Calculated properties

1. Cr(BF₄)F [P2/c]: r2SCAN+rVV10 average volume per atom 11.6 A^3/atom
2. ArNi₂F₆ [Fd3̄m]: r2SCAN+rVV10 average volume per atom 13.2 A^3/atom